Q: What does PW91 give for rhombohedral CSi₇ [R3m, rhombohedral]?
A: The near-Fermi-level density of states (DOS, window half-width ≈ 0.4 eV) is 0.082 states/eV per atom.

Q: What does HSE03 give for a (112̄0)-oriented rhombohedral ordered GaP₀.₂₅As₀.₇₅ surface [R3m, rhombohedral] (10.1 Å film)?
A: The ionization potential is 5.34 eV.